Crystal; Symmetry; Functional; Result
Ga2 Pt1 Sc8; C2/m; r²SCAN; theoretical E_g 0.00 eV
Ca1 Rh3 Si7; R-3c; r²SCAN; "L* (CIELAB colour) 73; a* 3; b* coordinate in CIELAB colour space -6; CIELAB chroma C* 7"
Ca1 La1 O6 Pu1; P-31c; r2SCAN+U; "n(Pu 5f) per atom summed over filled states 4.7; occupied Pu 5f band center relative to the valence band maximum -1.82 eV; n(O 2p) per atom summed over filled states 4.6; occupied O 2p band center relative to the valence band maximum -1.87 eV"
Al2 Sr2 Zn3; C2/m; r²SCAN; "interband ε_2 at 3 eV 8.7; interband ε_2 at 5 eV 4.7"
V13Al3; Amm2; r²SCAN; total magnetic moment per atom 0.00 μ_B/atom
C10H12CoN2O8S2; C2/c; r2SCAN+rVV10; "closest H–O contact distance 0.98 Å; closest H–C contact distance 1.08 Å; closest N–C contact distance 1.34 Å; closest O–S contact distance 1.46 Å; closest Co–O contact distance 2.04 Å"
La1 Pt2 Zn3; P6/mmm; r²SCAN; "density of states at the Fermi level with spin-orbit coupling 0.44 per eV per atom; binding energy per atom relative to free atoms (SOC included) 3.85 eV per atom"
Cu1 Pd2 Pt2; Immm; r²SCAN; "magnitude of the Pd spin magnetic moment with spin-orbit coupling 0.00 Bohr magnetons; magnitude of the Pt spin magnetic moment with spin-orbit coupling 0.00 Bohr magnetons; net μ_spin (SOC) 0.00 μB per formula unit"
C8H8Br2F2; P21/c; HSE06; theoretical E_g 6.15 eV
C32H36N2; P-1; r2SCAN+rVV10; valence-band separation E_v1 − E_v2 0.49 eV
B2 O5 Ra2; P-1; r²SCAN; "11 component of the elastic stiffness tensor in Voigt notation 98.2 GPa; 12 component of the elastic stiffness tensor in Voigt notation 50.2 GPa; 13 component of the elastic stiffness tensor in Voigt notation 62.4 GPa; 22 component of the elastic stiffness tensor in Voigt notation 55.2 GPa; 23 component of the elastic stiffness tensor in Voigt notation 41.1 GPa; 33 component of the elastic stiffness tensor in Voigt notation 93.7 GPa"
Ba2 In1 Pt2 Sn3; Cm; r²SCAN; "11 component of the elastic stiffness tensor in Voigt notation 70.9 GPa; 12 component of the elastic stiffness tensor in Voigt notation 37.4 GPa; 13 component of the elastic stiffness tensor in Voigt notation 31.7 GPa; 22 component of the elastic stiffness tensor in Voigt notation 111 GPa; 23 component of the elastic stiffness tensor in Voigt notation 63.7 GPa; 33 component of the elastic stiffness tensor in Voigt notation 93.2 GPa"